{"compound": "Cl-terminated Si₀.₅Ge₀.₅(100)-(2×1) (one Cl per dimer atom)", "system": "O atom (in Cl2MoO2; bonded to Mo) of reacted MoO2Cl2 (turned into Cl3MoO2 (with Cl from the slab, on Si)), surface coverage 0.82 nm⁻²", "method": "r²SCAN+rVV10", "remark": "one random arrangement of the alloy; other products may be lower", "length of the O–Mo bond [Å]": 1.65, "height z (z = 0 at the top heavy atom of the adsorbate-free surface) [Å]": 1.4}